First-principles data

DFT (r2SCAN) gives NbRhSb (#216) a bare plasma frequency ω_pl of 2.67 eV, a r.m.s. Fermi speed of 2.99 ×10⁵ m/s, a ρ_0 × λ of 22.0 ×10⁻¹⁶ Ω m² and a current spin polarization of 98 %.

DFT (r2SCAN) predicts that Mn5Si3-type Zr5Si3 (#193) has an electronic density of states at the Fermi level N(E_F) of 0.37 per eV per atom.

r²SCAN+U gives InV(PO4)2 (#12) an average Bader volume per In atom of 11.5 Å3, an average Bader volume per V atom of 8.1 Å3, an average Bader volume per P atom of 2.8 Å3 and an average Bader volume per O atom of 14.0 Å3.

r²SCAN+U gives V2(HPO4)3(PO4) (P1) a J_s of 0.044 T.

r²SCAN+U predicts that SrMn3Cr4O12 (#204) has an average volume per atom of 10.0 Å3/atom.

DFT (r2SCAN) predicts that WFe5Pt6 (#65) has a 5d orbital population per W atom (occupied states) of 4.9, an occupied W 5d band center relative to the Fermi level of -3.71 eV, a 3d orbital population per Fe atom (occupied states) of 6.6, an occupied Fe 3d band center relative to the Fermi level of -3.28 eV, a 5d orbital population per Pt atom (occupied states) of 9.0 and an occupied Pt 5d band center relative to the Fermi level of -4.13 eV.

DFT (r2SCAN) gives Zr4IrC2 (#63) a maximum ρλ over the transport axes of 51.4 ×10⁻¹⁶ Ω m².

DFT (r2SCAN) predicts that MgTi2C (#166) (remark: elastically unstable) has an elastic modulus c11 of 254 GPa, an elastic modulus c12 of 62.3 GPa, an elastic modulus c13 of 25.9 GPa, an elastic modulus c33 of 187 GPa, an elastic modulus c44 of 11.1 GPa and an elastic modulus c14 of 45.2 GPa.

r²SCAN+U gives ZrV(PO4)2 (#12) a formation energy of -2.82 eV/atom.

r²SCAN+rVV10 predicts that TlSmGeS4 (#11) has a 6s orbital population per Tl atom (occupied states) of 1.9, a centroid of the occupied Tl 6s PDOS (E_VBM = 0) of -3.75 eV, a 6p orbital population per Tl atom (occupied states) of 0.8, a 5d orbital population per Sm atom (occupied states) of 1.7, a 4s orbital population per Ge atom (occupied states) of 1.1 and a centroid of the occupied Ge 4s PDOS (E_VBM = 0) of -9.95 eV.

DFT (r2SCAN) gives BaPdSn3 (I4mm) an average interband ε₂ between 800 and 2500 nm of 27.

DFT (r2SCAN) predicts that BaGa4O7 (#176) has an ab-plane hole mass of 1.9 m_e and a hole eff. mass (c direction) of 11 m_e.